| compound | system | theory | remark | overall activation energy for the domain wall to cross the defect, easier direction [eV] | highest overall energy barrier for domain-wall motion past the defect in the harder direction [eV] |
|---|---|---|---|---|---|
| La substituting for Zr at the 180° domain wall on (100) in ferroelectric orthorhombic (Pca2_1) ZrO$_2$ | with the tetragonal pattern kept and the polar layers in register, charge -1, defect at (0, 0, 0) of the non-polar parent's cell, one defect per 51 Å² of wall, wall moving with oxygen staying in its cation tetrahedron | r2SCAN+rVV10 | not checked against measurements; the wall slides freely from some places; the fixed cell favours places midway through a step; depends on the cell's width; uncorrected for its images' field, which can attract the wall | 0.325 | 0.333 |
| (Y_Hf, V_O) defect pair at the 180° domain wall parallel to (100) in the polar orthorhombic Pca2₁ phase of HfO$_2$ | with the tetragonal pattern reversed and the polar layers in register, charge +1, defect at (0, 0, 0) and (0.25, -0.25, -0.25) of the non-polar parent's cell, 3-fold O site, one defect per 51 Å² of wall, wall moving with oxygen crossing the cation plane | PBEsol on r2SCAN+rVV10 geometries | not checked against measurements; the defect changes its form as the wall passes; a layer can be half reversed, so the wall's places are only nominal; the wall slides freely from some places; uncorrected for its images' field, which can attract the wall | 1.094 | 1.254 |
| interstitial O at the 180° domain wall on (010) in polar orthorhombic (Pca21) Hf0.5Zr0.5O2 | with the tetragonal pattern kept and the polar layers in register, cations ordered in planes that alternate along c, charge -2, defect at (0, 0, 0.5) of the non-polar parent's cell, one defect per 53 Å² of wall, wall moving with oxygen staying in its cation tetrahedron | HSE06 on r2SCAN+rVV10 geometries | not checked against measurements; the defect partly reverses its neighbours; the defect changes its form as the wall passes; a layer can be half reversed, so the wall's places are only nominal; the extra O can hold its layer partly reversed; the wall slides freely from some places; uncorrected for its images' field, which can attract the wall | 0.478 | 0.538 |
| Mg_Al–V_N pair at the 180° domain wall lying in the (10-10) plane of wurtzite AlN | the zigzag inversion boundary IDB*, charge +2, defect at (0.333, 0.667, 0) and (-0.333, 0.333, 0) of the non-polar parent's cell, one defect per 93 Å² of wall, wall moving held flat | r2SCAN+rVV10 | not checked against measurements; uncorrected for its images' field, which can attract the wall | 3.703 | 3.986 |